Calculated properties

HSE06+rVV10 on r2SCAN+rVV10 geometries gives one Zr atom on free-standing monolayer 1H-MoSe2 with two neighbouring empty Se columns (where it lands, in a periodic sheet of 77 atoms) a HOMO level, with the atom-side vacuum level as zero of -5.29 eV and an ε_LUMO relative to E_vac on the atom's side of -4.45 eV.